DFT results

formula & case & functional & remark & ΔEr (each adsorbed species calculated separately) [eV] \\
\hline
the reaction HCl* → Cl* + H* on Mo(321) precovered with 9.0 Cl per nm² & 1.11 nm² cell & optB88-vdW//rev-vdW-DF2 & not checked against measurements; the layer rearranges into a higher form than its reference, and a lower one may exist & -1.17 \\
AlH₃F(ads) → AlH₃(ads) + F(ads) on the Ru(0001) surface & - & rev-vdW-DF2 & this method puts whole depositions too far uphill & 1.87 \\